First-principles data

crystal & space group & system & functional & remark & ρ(300 K) [μΩ-cm] & expt. \\
\hline
intermetallic Sc$_2$MgZn & P4/mmm & - & r2SCAN & - & 41.4 & - \\
AgLaCu & P4/nmm & - & r2SCAN & - & 54.4 & - \\
ScYPtGa & Amm2 & - & PBEsol & - & 80.7 & - \\
Nb$_6$C$_3$N & R3 & - & r2SCAN & - & 89.0 & - \\
ZrNb$_2$C$_2$ (zirconium niobium carbide) & R$\bar{3}$m & cell parameters taken from TaNb$_2$C$_2$ & PBEsol & - & 21.5 & - \\
ditungsten nitride (W$_2$N) & Pmmn & - & r2SCAN & - & 28.1 & W2N (β, Fm-3m): resistivity = 71 μΩ cm (298 K) \\
Ta$_3$Ti$_3$N$_4$ (tantalum titanium nitride) & P4mm & - & r2SCAN & - & 49.4 & - \\
ZrZnGa & F-43m & - & PBEsol & doubtful & 107.0 & - \\
NbTi$_5$C$_6$ (niobium titanium carbide) & P$\bar{3}$m1 & - & r2SCAN & - & 24.9 & - \\
intermetallic BaSrAl$_4$ & Imm2 & - & PBEsol & - & 29.4 & - \\
Mo$_4$InC$_2$As & P$\bar{6}$m2 & - & r2SCAN & doubtful & 72.1 & - \\
MoRuP (molybdenum ruthenium phosphide) & P$\bar{6}$2m & - & r2SCAN & doubtful & 134.8 & - \\
intermetallic LaAgNiZn & R3m & - & PBEsol & - & 24.2 & - \\
intermetallic GaAl$_3$ & C2/m & - & r2SCAN & - & 3.9 & - \\
intermetallic NbPd$_6$Ga & P4/mmm & cell parameters taken from NbNi$_6$Ga & PBEsol & - & 11.6 & - \\
AgCu$_2$GaS$_4$ (silver copper gallium sulfide) & I$\bar{4}$2m & - & r2SCAN & - & 46.2 & - \\